{"formula": "hydroxylated wurtzite ZnO(0001) (5.6 bridging OH/nm²)", "case": "N atom (in C5H14NOSn; bonded to 2 C and Sn, and to Zn of the surface) of the adsorbed product of the step O-Sn(iPr)(NMe2)2* + H2O → O-Sn(iPr)(NMe2)(OH)* + HNMe2 (earlier: Sn(iPr)(NMe2)3 binds at O-H and loses NMe2 as HNMe2), at a coverage of 0.92/nm²", "xc": "r2SCAN+rVV10", "remark": "the slab has an unscreened polarization field; the product may have lower forms", "N-C bond distance [angstrom]": 1.47, "N-Sn bond distance [angstrom]": 2.30, "length of the N-Zn bond to the substrate [angstrom]": 2.05, "height relative to the topmost heavy atom of the surface before adsorption [angstrom]": 1.0}
{"formula": "bare Ge(100), with buckled dimers (p(2×2))", "case": "intact adsorbed benzene, coverage 0.78 per nm²", "xc": "r2SCAN on r2SCAN+rVV10 geometries", "adsorbate-induced VL shift vs. the surface before adsorption [eV]": -0.32}
{"formula": "Ge–Si bond oxidation reaction between Ge(OH)3-SiH3 (cluster representation of SiGe) and the aqueous H2O2/HCl system", "case": "stepwise oxidation mechanism, with 3 additional explicit waters, etchant as a preformed complex at 1 M", "xc": "PBE0-D3(BJ)/SMD//B3LYP-D4", "remark": "this method missed its lab check", "relative free energy of the product complex (PC) at 25 °C, with the sum of the isolated reactants set to zero [kJ mol⁻¹]": -425.9}
{"formula": "corundum (aluminium oxide)", "case": "Mo substitutional on Al (Mo_Al), N↑ − N↓ equivalent to 1 μB at q = -2 and 0 μB at q = -3", "xc": "r2SCAN", "remark": "one charge would lose its carrier to a band", "mass-weighted displacement ΔQ between charge states -2 and -3 [amu^½ Å]": 1.10, "maximum atomic displacement between charge states -2 and -3 [angstrom]": 0.08}
{"formula": "zincblende gallium(III) arsenide", "sg": "No. 216", "case": "Ga–H complex (Ga_As–H_i), N↑ − N↓ equivalent to 0 μB at q = +1 and 1 μB at q = 0", "xc": "HSE06", "remark": "the spin is unsure; such values missed their lab check", "structural relaxation energy of the q = +1 state from the atomic positions of the q = 0 state [eV]": 0.21, "Huang-Rhys parameter for charge state +1, from the relaxed geometry of charge state 0": 17, "1D effective phonon energy ħΩ, charge +1, +1/0 CCD [meV]": 12, "structural relaxation energy of the q = 0 state from the atomic positions of the q = +1 state [eV]": 0.49, "Huang-Rhys parameter for charge state 0, from the relaxed geometry of charge state +1": 24, "1D effective phonon energy ħΩ, charge 0, +1/0 CCD [meV]": 20}
{"formula": "monoclinic zirconium oxide", "sg": "No. 14", "case": "F–Ga complex (F_O–Ga_Zr), lowest formation energy configuration for each q", "xc": "HSE06", "remark": "it may have changed its form; not checked against measurements", "(0/-2) charge transition level above the VBM at -2% biaxial strain in the (001) plane [eV]": 5.302}
{"formula": "non-crystalline Ga-Zn oxide of metal composition Ga:Zn = 1:1", "case": "O atom (bonded to 2 Ga and 1 Zn; 3.55 Å from the defect) at interstitial H (charge +1; as a hydroxyl; nearest metals Zn at 2.3 Å, Zn at 2.4 Å, Zn at 2.4 Å, Zn at 2.6 Å and Ga at 3.6 Å)", "xc": "HSE06 on r2SCAN geometries", "remark": "such values missed their lab check; a learned potential made the glass", "electric quadrupole coupling constant C_Q of the O-17 nucleus [MHz]": 4.25}
{"formula": "IGZO (InGaZnO4)", "case": "recoiling O atom, layered, Ga/Zn-ordered structure, axes b < a < c, bonded to 3 In and 1 Zn, 182-atom cell at 0 K, kicked about 3° off [010], 43° from pointing at a bonded neighbour, on a line that passes 0.2 Å from the O atom 3.3 Å ahead, one trajectory after a recoil of 14.3 eV", "xc": "PBEsol on r2SCAN geometries", "remark": "not checked against measurements; may depend on the k-points and the cell's size", "stored energy E_stored of the displacement damage after structural relaxation [eV]": 4.94}